DFT results

According to r2SCAN+rVV10, a W atom (in F5W; bonded to 5 F, and to O of the surface) of the adsorbed product of the step O-H* + WF6 → O-WF5* + HF on OH-terminated α-cristobalite SiO2(101) bearing 4.9 single Si–OH groups per square nanometer (adsorbed at an areal density of 0.61/nm²) (remark: the product may have lower forms) has a smallest bond length d(W–F) of 1.84 Å, a max. W-F bond distance of 1.87 Å, a W–O bond length to the surface of 1.83 Å and a height relative to the topmost heavy atom of the surface before adsorption of 1.8 Å.

At the r2SCAN+rVV10 level, a W atom (bonded to 6 F, and to O of the surface) of intact adsorbed WF6 on Al2O3(0001) (α phase, clean surface) (adsorbed at an areal density of 0.73/nm²) (remark: partly dissociated, with a bond stretched by over 18%; at best metastable, as a reacted form is lower; a bond of the surface opens) shows a smallest bond length d(W–F) of 1.85 Å, a max. W-F bond distance of 2.22 Å, a W–O bond length to the surface of 1.86 Å and a height relative to the topmost heavy atom of the surface before adsorption of 2.4 Å.

At the r2SCAN+rVV10 level, a W atom (in F4W; bonded to 4 F, and to 2 Si of the surface) of reacted WF6 (split into F4W (on Si and Ti), F (on Si and Ti) and F (on Ti)) on clean (001) face of TiSi2 in the C54 structure (adsorbed at an areal density of 0.64/nm²) (remark: the thin slab distorts; the surface is metastable, as it has a lower form; other products may be lower) shows a smallest bond length d(W–F) of 1.88 Å, a max. W-F bond distance of 2.03 Å, a minimum W–Si bond distance to the substrate of 2.49 Å, a longest W–Si bond length to the surface of 2.52 Å and a height relative to the topmost heavy atom of the surface before adsorption of 1.9 Å.

According to r2SCAN+rVV10, a W atom (in F3W; bonded to 3 F, and to 2 Mo of the surface) of the adsorbed product of the step WF4* → WF3* + F* (earlier: WF6 dissociates at its bond to F, then the fragment gives F to the face) on bare Mo(110) surface (adsorbed at an areal density of 0.89/nm²) (remark: the product may have lower forms) has a smallest bond length d(W–F) of 1.90 Å, a max. W-F bond distance of 1.99 Å, a minimum W–Mo bond distance to the substrate of 2.55 Å, a longest W–Mo bond length to the surface of 2.58 Å and a height relative to the topmost heavy atom of the surface before adsorption of 2.0 Å.

At the r2SCAN+rVV10 level, a W atom (bonded to 6 F, and to Ru of the surface) of intact adsorbed WF6 on RuAl(110) (clean surface) (adsorbed at an areal density of 1.00/nm²) (remark: partly dissociated, with a bond stretched by over 18%; at best metastable, as a reacted form is lower) shows a smallest bond length d(W–F) of 1.89 Å, a max. W-F bond distance of 2.18 Å, a W–Ru bond length to the surface of 2.33 Å and a height relative to the topmost heavy atom of the surface before adsorption of 1.9 Å.

According to r2SCAN+rVV10, a W atom (bonded to 6 F, and to O of the surface) of intact adsorbed WF6 on Ir(111), with a quarter layer of O in fcc hollows (2×2) (coverage 0.98 per nm²) (remark: partly dissociated, with a bond stretched by over 18%; a bond of the surface opens) has a smallest bond length d(W–F) of 1.85 Å, a max. W-F bond distance of 2.20 Å, a W–O bond length to the surface of 1.79 Å and a height relative to the topmost heavy atom of the surface before adsorption of 2.2 Å.